Calculated properties

r²SCAN gives Rh4InSb3 (space group Pm) an antimony 5s occupation number per atom of 1.5, a Sb 5s-band center vs. EF (occupied states) of -10.07 eV, an antimony 5p occupation number per atom of 3.1 and a Sb 5p-band center vs. EF (occupied states) of -4.03 eV. r²SCAN+rVV10 predicts that monoclinic C₅H₈F₄N₂O (space group C2/c) has a carbon 2p occupation number per atom of 2.8, a centroid of the occupied C 2p PDOS (E_VBM = 0) of -5.03 eV, a hydrogen 1s occupation number per atom of 0.7, a centroid of the occupied H 1s PDOS (E_VBM = 0) of -5.28 eV, an oxygen 2p occupation number per atom of 4.4 and a centroid of the occupied O 2p PDOS (E_VBM = 0) of -2.84 eV. r²SCAN gives orthorhombic CaLa₄Ir₂ (space group Ima2) a lanthanum 5d occupation number per atom of 2.2, a La 5d-band center vs. EF (occupied states) of -1.95 eV, a lanthanum 4f occupation number per atom of 0.2, a La 4f-band center vs. EF (occupied states) of -2.17 eV, an iridium 5d occupation number per atom of 8.0 and an Ir 5d-band center vs. EF (occupied states) of -2.79 eV. r²SCAN predicts that monoclinic Na₂ZnPH (space group P2₁/m) has a zinc 3d occupation number per atom of 10, a centroid of the occupied Zn 3d PDOS (E_VBM = 0) of -6.98 eV, a phosphorus 3p occupation number per atom of 4.8, a centroid of the occupied P 3p PDOS (E_VBM = 0) of -1.87 eV, a hydrogen 1s occupation number per atom of 1.6 and a centroid of the occupied H 1s PDOS (E_VBM = 0) of -3.89 eV. r²SCAN+rVV10 predicts that monoclinic Ba₂(H₂PO₃)₂(C₂O₄) (space group C2/c) has a barium 5p occupation number per atom of 6.0, a centroid of the occupied Ba 5p PDOS (E_VBM = 0) of -9.96 eV, a hydrogen 1s occupation number per atom of 0.7, a centroid of the occupied H 1s PDOS (E_VBM = 0) of -4.80 eV, a carbon 2p occupation number per atom of 1.9 and a centroid of the occupied C 2p PDOS (E_VBM = 0) of -6.13 eV. r²SCAN gives Ti2Te2S (space group P21/m) a sulfur 3p occupation number per atom of 4.6 and a S 3p-band center vs. EF (occupied states) of -4.49 eV. r²SCAN predicts that tetragonal Ti₁₂RhGa₃ (space group P4/mmm) has a gallium 4p occupation number per atom of 2.8 and a Ga 4p-band center vs. EF (occupied states) of -2.59 eV. r²SCAN predicts that monoclinic Y₃Pt₄Ge₁₃ (space group Cc) has an yttrium 4d occupation number per atom of 2.1, an Y 4d-band center vs. EF (occupied states) of -3.84 eV, a platinum 5d occupation number per atom of 8.9, a Pt 5d-band center vs. EF (occupied states) of -4.69 eV, a germanium 4s occupation number per atom of 1.5 and a Ge 4s-band center vs. EF (occupied states) of -8.89 eV.